First-principles data

r2SCAN+rVV10 predicts that the reaction Ru(dmbd)(CO)3 → Ru(dmbd)(CO)2* + CO* (dissociative adsorption; dmbd = 2,3-dimethylbutadiene) on unpassivated Al(111) surface (1.10 nm² cell) has a zero-point correction to the activation barrier (from the adsorbed state) of -0.05 eV, a zero-point correction to the transition-state energy (relative to the separated reactants) of -0.05 eV, a zero-point correction to the adsorption energy before reaction of -0.01 eV and a zero-point correction to the reaction energy (from the separated reactants to the product) of -0.07 eV. rev-vdW-DF2 predicts that the reaction N2* → 2 N* on Al-terminated θ-CuAl2(001) (remark: this method missed its lab check) has an energy of the transition state relative to the gas-phase reactant of 0.25 eV. transition-state theory on rev-vdW-DF2//r2SCAN+rVV10 predicts that the reaction [C2H5O]* + MoCl5 → Cl* + [C2H5O]MoCl4 at a full inhibitor layer of ethanol (bound by EtOH + OH* → C2H5O* + H2O; 4.7 per nm²) on a-Ta₂O₅ with an OH site density of 4.7 sites/nm² (1.27 nm² cell, gas at 10 Pa) (remark: not checked against measurements; a higher saddle may lie on the way; from a constrained structure, not a true saddle; in the adsorbed product the ligand only bridges to the surface; one patch of a glass that a learned potential made; the products lie above the transition state; the slab has a lower form; the top may be a constrained point on the way into the layer; with estimated vibrations) has a log10 of the net rate per site in s⁻¹, ignoring competing reactions (250 °C) of 0.6, a log10 of the net rate per site in s⁻¹, ignoring competing reactions (400 °C) of 0.3 and a log10 of the net rate per site in s⁻¹, ignoring competing reactions (550 °C) of 0.2. LAK on r2SCAN geometries predicts that an O atom (neighbours Ga at 1.85 Å (which has 5 O), Zn at 1.88 Å (4 O), In at 2.09 Å (5 O); 2.77 Å from the defect) at an O vacancy holding one H (charge -1; as H on metal; the missing O was bonded to 2 In and 1 Ga; nearest metals Ga at 1.9 Å, In at 2.0 Å, In at 2.2 Å, Zn at 3.3 Å and Zn at 3.4 Å) in low-density non-crystalline InGaZnO₄ (mass density 4.75 g/cm³) (remark: such values missed their lab check; a learned potential made the glass; the structure isn't a minimum in HSE06; metals trap two of the electrons, and in HSE06 such forms are almost never as stable as charge +1) has a quadrupole coupling C_Q of ¹⁷O of 4.67 MHz and a field-gradient asymmetry η of 0.57. r2SCAN+rVV10 gives SiMe2(NMe2)2 adsorbed on Si0.5Ge0.5(100), with OH on each dimer's Si and H on its Ge, on alternate sides of the row (coverage 0.82 per nm², intact) (remark: one random arrangement of the alloy) a net Bader charge on the adsorbate of 0.09 e and a vacuum level shift on adsorption of -0.52 eV. harmonic transition-state theory on r2SCAN+rVV10//rev-vdW-DF2 gives the decomposition of the WF adsorbate to W and F adatoms on silicon-terminated tetragonal WSi₂(112) (remark: the same calculation in rev-vdW-DF2 missed its lab check on barriers) a log10 of the forward rate constant in s⁻¹ (200 °C) of 0.9, a log10 of the forward rate constant in s⁻¹ (300 °C) of 2.9, a log10 of the forward rate constant in s⁻¹ (400 °C) of 4.3 and a log10 of the backward rate constant in s⁻¹ (300 °C, per site at unit coverages) of 7.6. LAK on r2SCAN geometries gives an O atom (bonded to 2 In and 1 Ga; 3.59 Å from the defect) at an O vacancy (charge 0; the missing O was bonded to 1 In and 2 Ga; nearest metals Ga at 1.6 Å, Ga at 1.7 Å, In at 2.2 Å, In at 3.3 Å and Ga at 3.5 Å) in amorphous ternary oxide containing indium and gallium in a mole ratio of 1 to 2 (remark: such values missed their lab check; a learned potential made the glass) a quadrupole coupling C_Q of ¹⁷O of 4.56 MHz. PBEsol on r2SCAN+rVV10 geometries predicts that a free-standing (-111) film of 2 cation layers cut from monoclinic (P21/c) Hf0.5Zr0.5O2 (Hf and Zr in alternate planes, with 4 H2O taken up on each face per 44 Å² cell) (remark: not checked against measurements; some molecules are loosely bound and turn easily; sensitive to the arrangement of H) has a magnitude of the difference between its faces' vacuum levels of 0.01 eV. binary-encounter-Bethe (BEB) theory on Hartree-Fock orbitals with an ωB97M-V threshold gives gaseous Si2 (name: disilicon) (remark: not checked against measurements) a total electron-impact ionization cross section at 50 eV of 9.02 Å², a total electron-impact ionization cross section at 70 eV of 8.44 Å², a total electron-impact ionization cross section at 100 eV of 7.40 Å², a total electron-impact ionization cross section at 200 eV of 5.09 Å², a total electron-impact ionization cross section at 500 eV of 2.68 Å² and a total electron-impact ionization cross section at 1000 eV of 1.56 Å². r2SCAN meta-GGA gives a Zn atom (bonded to 5 O; 3.03 Å from the defect) at interstitial H (charge -1; as H on metal; nearest metals In at 2.0 Å, In at 2.0 Å, In at 2.3 Å, Zn at 3.0 Å and Zn at 3.0 Å) in amorphous indium gallium zinc oxide with an atomic ratio of In:Ga:Zn = 4:2:3 (remark: such values missed their lab check; a learned potential made the glass; usually not the lowest form at this charge; includes a lasting rearrangement of the glass; the sign means little, as η is near 1) a quadrupole coupling C_Q of ⁶⁷Zn of -12.0 MHz and a field-gradient asymmetry η of 0.92. optB88-vdW//rev-vdW-DF2 predicts that the decomposition of surface-bound MoOCl₃ to surface-bound MoOCl₂ and chlorine adatom on Mo(110) (remark: the same calculation in rev-vdW-DF2 missed its lab check; it probably has a faster way to split) has an activation barrier from the adsorbed reactant of 0.18 eV and an energy of the transition state relative to the gas-phase reactant of -5.10 eV. LAK + Boltzmann transport with a constant relaxation time gives nickeline (nickel monoarsenide) (r2SCAN structure) (remark: the same calculation in r2SCAN missed its lab check on Hall coefficients for a constant mean free path; the lattice has imaginary phonons at 295 K in one or more functionals; the mean Hall coefficient's sign depends on the scattering that is assumed) an ordinary weak-field Hall coefficient at 295 K (negative if electron-like) (field along a) of 0.873 ×10⁻¹⁰ m³/C, an ordinary weak-field Hall coefficient at 295 K (negative if electron-like) (field along c) of -0.451 ×10⁻¹⁰ m³/C and an ordinary weak-field Hall coefficient at 295 K (negative if electron-like) (averaged over directions) of 0.432 ×10⁻¹⁰ m³/C. r2SCAN meta-GGA predicts that gallium mononitride [#186] (wurtzite structure, in biaxial tension in (10-10), equal strains in the plane, free along its normal) has a mean in-plane true stress (at 0.8% biaxial strain) of 3.13 GPa, a mean in-plane true stress (at 2% biaxial strain) of 7.67 GPa, a mean in-plane true stress (at 4% biaxial strain) of 14.4 GPa, a mean in-plane true stress (at 6% biaxial strain) of 20.3 GPa, a mean in-plane true stress (at 8% biaxial strain) of 25.1 GPa and a mean in-plane true stress (at 10% biaxial strain) of 28.8 GPa. HSE06 + Boltzmann transport with a constant mean free path predicts that HgTaS2 [R-3m] (r2SCAN structure) (remark: the same calculation in r2SCAN missed its lab check; without dispersion, so weakly bound layers or chains may lie too far apart; the lattice has imaginary phonons at 295 K in one or more functionals; so anisotropic that a polycrystal's value can lie far from the mean) has an ordinary weak-field Hall coefficient at 295 K (negative if electron-like) (field along a) of -1.66 ×10⁻¹⁰ m³/C, an ordinary weak-field Hall coefficient at 295 K (negative if electron-like) (field along c) of -3.68 ×10⁻¹⁰ m³/C and an ordinary weak-field Hall coefficient at 295 K (negative if electron-like) (averaged over directions) of -2.33 ×10⁻¹⁰ m³/C. PW6B95-D3(BJ)//ωB97X-D3(BJ) gives the gas-phase reaction Ru(EtCp)(dmpd) + Si(OH)(NH2)3 → Ru(OSi(NH2)3)(dmpd) + EtCpH (second reactant: a molecular model of a silanol on nitride; surface modeled: silicon nitride; EtCpH: 1-ethylcyclopentadiene, dmpd: 2,4-dimethylpentadienyl) (remark: not checked against measurements; the new group bends back onto the metal, which a surface may not allow) a reaction enthalpy at 298 K of 160.6 kJ/mol. PBE0-D3(BJ)//ωB97X-D3(BJ) gives the gas-phase dissociative electron attachment e⁻ + GeH2(OMe)2 → GeH(OMe)2 + H⁻ (remark: not checked against measurements) a thermochemical threshold energy at 0 K of 2.77 eV.